Task: estimate the DFT-HSE06 result for cubic RhZnSb [F-43m].
Answer: calculated energy band gap 0.0 eV

Q: What does DFT-r2SCAN give for the (1 1 0) surface plane of tetragonal silver aluminate (AgAlO2) [I-42d] (10.5 Å film)?
A: The ionisation energy is 6.1 eV.

Task: estimate the N12 result for the rhombohedral RbBrF2(11-20) surface [R-3m] (4.6 Å film) (remark: doubtful: it includes the strain energy of another functional's geometry).
Answer: surface energy σ 0.1 J/m^2

Task: estimate the DFT-r2SCAN result for a neutral vacancy on the Ga sublattice (V(Ga)) (next to 3 As and 1 P) in monoclinic Ga3Al3PAs5 [Pm] (24-atom cell, from the pure elements) (remark: doubtful).
Answer: formation enthalpy 4.0 eV

Task: estimate the DFT-HSE06 result for the monoclinic VIr8Ni2(1 0 0) surface [C2/m] (6.5 Å film).
Answer: near-Fermi-level density of states (DOS, window half-width ≈ 0.2 eV) 0.628 states/eV per atom

Q: What does DFT-r2SCAN give for Al at the Fe position (Al(Fe)) in L12 FePd3 (25% Al)?
A: The near-Fermi-level density of states (DOS, window half-width ≈ 0.4 eV) is 0.668 states/eV per atom, the near-EF spin polarization is -29.88 %, the net magnetic moment of the simulation cell (spin only) is 13.43 μB and the max. atomic spin moment ms is 3.567 μB.

Q: What does DFT-r2SCAN give for W at the Mo position (W(Mo)) in tetragonal V2MoAl [P42/mmc] (25% W)?
A: The near-Fermi-level density of states (DOS, window half-width ≈ 0.4 eV) is 1.089 states/eV per atom.

Task: estimate the DFT-PBEsol result for the tetragonal Y4SiAs2Se(1 0 0) surface [I-4m2] (11.5 Å film).
Answer: workfunction 4.0 eV

Task: estimate the DFT-r2SCAN result for monoclinic CeNiAl3Si [Cm].
Answer: density 5.027 g cm⁻³, mean distance to the closest neighbouring atom 2.509 Å, a 15.59 Å, lattice constant b 4.021 Å, lattice constant c 6.491 Å and angle β between the conventional lattice vectors a and c 91.40 deg

Q: What does DFT-HSE06 give for the monoclinic La4Pd2Ag5(0 0 1) surface [P2/m] (8.9 Å film)?
A: The workfunction is 3.7 eV.

Task: estimate the DFT-PBEsol result for trigonal CoAu2CuSn4 [P3m1].
Answer: near-Fermi-level density of states (DOS, window half-width ≈ 0.4 eV) 0.487 states/eV per atom

Task: estimate the DFT-r2SCAN result for tetragonal SiSn [I-4m2].
Answer: a 4.235 Å and lattice constant c 30.19 Å

Q: What does SOGGA give for the (001) surface of Ca4PdIn [C2/c] (11.2 Å film)?
A: The workfunction is 2.9 eV.

Task: estimate the DFT-HSE06 result for the orthorhombic NbV2C(0 1 0) surface [Cmcm] (13.2 Å film) (remark: doubtful: it includes the strain energy of another functional's geometry).
Answer: surface energy σ 3.2 J/m^2

Task: estimate the DFT-HSE06 result for hexagonal FePt2 [P63/mmc].
Answer: near-Fermi-level density of states (DOS, window half-width ≈ 0.2 eV) 0.363 states/eV per atom, near-EF spin polarization -31.48 % and max. atomic spin moment ms 3.663 μB

Q: What does DFT-HSE06 give for Sb at the P position (Sb(P)) in monoclinic Ca4PBr5 [C2/m] (1 in 4)?
A: The calculated largest Eg near the Fermi energy is 2.752 eV and the calculated HOMO-LUMO energy gap ΔEHL is 2.752 eV.

Q: What does vdW-DF3-opt1 give for tetragonal YRu2Ga2B [P4/mmm]?
A: The near-Fermi-level density of states (DOS, window half-width ≈ 0.4 eV) is 0.376 states/eV per atom.

Q: What does HSEsol give for tetragonal Ba4Pt4In2SnPbGe8 [I4mm]?
A: The V/N is 23 Å^3/atom.

Q: What does optB88-vdW give for Ti2TaAl3 [Cmmm] (remark: doubtful: it includes the strain energy of another functional's geometry)?
A: The E_f is -0.4 eV/atom.

Task: estimate the HSE12 result for the (110) surface of V3Mo2Rh [P4/mmm] (6.4 Å film).
Answer: near-Fermi-level density of states (DOS, window half-width ≈ 0.2 eV) 0.578 states/eV per atom

Q: What does DFT-PBEsol give for the rhombohedral Cd4ZnSTe4(11-20) surface [R3m] (4.4 Å film)?
A: The EA is 3.4 eV.

Q: What does DFT-HSE06 give for the monoclinic Rb2CaSn2Se4(0 1 0) surface [C2/m] (8.3 Å film)?
A: The calculated minimum vertical band gap is 1.761 eV.

Task: estimate the r2SCAN+rVV10 result for tetragonal LaAu2Ge2 [I4/mmm].
Answer: near-Fermi-level density of states (DOS, window half-width ≈ 0.4 eV) 0.270 states/eV per atom

Task: estimate the MACE-MPA-0 (machine-learned potential) result for tetragonal CoPt4Ni4 [I4/mmm].
Answer: E_f 0.0 eV/atom

Task: estimate the DFT (LDA) result for CrPt2Al [P4/mmm].
Answer: near-Fermi-level density of states (DOS, window half-width ≈ 0.4 eV) 0.649 states/eV per atom, near-EF spin polarization 42.08 % and max. atomic spin moment ms 2.806 μB

Task: estimate the DFT-HSE06 result for Hf at the Zr position (Hf(Zr)) in tetragonal Zr2Fe2In [P4/mbm] (1 in 12) (remark: doubtful: the cells may be in different spin or electronic states, so their differences needn't come from the stated change).
Answer: near-Fermi-level density of states (DOS, window half-width ≈ 0.4 eV) 0.457 states/eV per atom, near-EF spin polarization -0.34 %, net magnetic moment of the simulation cell (spin only) 27.6 μB and max. atomic spin moment ms 3.060 μB

Task: estimate the DFT-r2SCAN result for cubic FeCo3Sn4 [Im-3m].
Answer: net magnetic moment μ 0.5 Bohr magnetons per atom

Q: What does DFT-r2SCAN give for a neutral O interstitial (O(i)) in tetragonal Ba2CuO2F2 [I4/mmm] (35-atom cell)?
A: The maximum atomic displacement in the host lattice is 2.166 Å.

Task: estimate the DFT-PBEsol result for Mo at the Mn position (Mo(Mn)) in monoclinic MnAu3Al2 [C2/m] (1 in 6) (remark: not the ground state; doubtful).
Answer: near-Fermi-level density of states (DOS, window half-width ≈ 0.4 eV) 0.391 states/eV per atom, near-EF spin polarization -8.48 %, net magnetic moment of the simulation cell (spin only) 17.47 μB and max. atomic spin moment ms 3.829 μB

Task: estimate the DFT-HSE06 result for neutral Rh on the Ru site (Rh(Ru)) in trigonal RuRhCo [P3m1] (27-atom cell).
Answer: near-Fermi-level density of states (DOS, window half-width ≈ 0.4 eV) 0.686 states/eV per atom, near-EF spin polarization -8.20 % and max. atomic spin moment ms 2.342 μB

Q: What does DFT-HSE06 give for the (100) surface of YAl3O6 [C2/c] (9.6 Å film)?
A: The calculated minimum vertical band gap is 4.142 eV.

Task: estimate the DFT-r2SCAN result for Bi substituting for Co in Heusler Co2MnGa [Fm-3m] (1 in 16).
Answer: near-Fermi-level density of states (DOS, window half-width ≈ 0.4 eV) 0.630 states/eV per atom, near-EF spin polarization -1.19 %, net magnetic moment of the simulation cell (spin only) 40.21 μB and max. atomic spin moment ms 3.238 μB